First-principles data

r2SCAN run on Sc4PSe3 (I4/mmm) finished: ρ = 4.645 g/cm^3, nearest-neighbor distance averaged over all atoms = 2.639 Å, a-axis length = 5.407 Å, unit cell dimension c = 10.95 Å, mean bond length between the P site and its 6 nearest neighbours = 2.644 Å
HSE06 run on cubic perovskite NiBaO3 (Pm-3m), keeping the SrNiO3 lattice finished: D(E) averaged from about 0.2 eV below to about 0.2 eV above E_F = 0.324 states/eV per atom, largest single-site spin moment (m_max) = 1.046 μB
AM05+SOC run on intermetallic AuPd2CuSn2 (P3m1) finished: D(E) averaged from about 0.2 eV below to about 0.2 eV above E_F = 0.335 states/eV per atom
r2SCAN run on intermetallic HfRhPb (Pnma), uniaxially strained by +1.5% along [100] finished: a-axis length = 7.051 Å, b-axis length = 4.250 Å, unit cell dimension c = 8.146 Å, ρ = 13.29 g/cm^3, nearest-neighbor distance averaged over all atoms = 2.747 Å, minimum first-shell distance around Hf = 2.720 Å
PBEsol run on potassium tantalum bromide (K2TaBr6) (Fm-3m), uniaxially strained by -1.2% along [110] finished: D(E) averaged from about 0.2 eV below to about 0.2 eV above E_F = 0.847 states/eV per atom, strain energy per atom = 0.321 meV/atom, longitudinal stress in uniaxial tension (+) or compression (−) = -0.274 GPa
PET-MAD-S 1.6 (machine-learned potential) run on tantalum tungsten titanium carbide (TaWTi3C5) (R3m) finished: C44 = 194.3 GPa, ν_VRH = 0.226, speed of sound (longitudinal, polycrystalline) = 7.144 km s⁻¹, polycrystalline shear wave velocity = 4.252 km s⁻¹, Debye temperature Θ_D from the average sound velocity = 642.1 K
r2SCAN run on tantalum cobalt nickel silicide (TaCoNi2Si5) (Imm2) finished: cell volume per atom = 13.6 Å³/atom
LDA run on FeSi-type RuGe, uniaxially strained by -0.75% along [001] finished: absorption edge at α = 10 μm⁻¹ = 0.296 eV, power reflection coefficient at 589 nm = 54.98 %, n at 589 nm = 4.545, extinction coefficient k at 589 nm = 3.104, n at 193 nm = 2.596, extinction coefficient k at 193 nm = 2.866
MACE-MPA-0+D3(BJ) (machine-learned potential) run on scandium lithium hafnium selenide (ScLiHfSe4) (Imma) finished: K_0 = 48 GPa
PET-MAD-S 1.6 (machine-learned potential) run on Al10N8AsP (C222) (remark: without LO-TO splitting) finished: top zone-centre optical mode = 772 cm^-1
PET-MAD-S 1.6 (machine-learned potential) run on cesium bismuth fluoride (CsBiF4) (C2) finished: lowest zone-centre optic mode frequency (negative when imaginary) = 40.03 cm^-1
rVV10 run on C4H6Cl10Ge4 (P-1) finished: K_0 = 12 GPa